DFT results

We ran PBE on Ir₃Ta₂HfGe₃ [No. 44] and found that its volume is 19 Å³ per atom.
When EuGe [No. 123] is calculated with PBE, the volume is 25 Å³ per atom.